Ta(110) with a terrace F coverage of 3.3 nm⁻², etch step *TaOF2 + *F → TaOF3(g) (the Ta is an adatom, and takes F from the terrace), 1.23 nm² cell by r2SCAN+rVV10 → Bader charge of the reacting F atom at the transition state -0.79 e